Calculated properties

Compound; Space group; Case; Functional; Result
Sc3AlB; Pm-3m; at 6 GPa; WC; DOS near EF (about ±0.2 eV) 1.230 states/eV per atom
LaCu2; P6/mmm; -; DFT-PBE; lowest optical phonon frequency at Γ (imaginary shown as negative) 112.0 cm⁻¹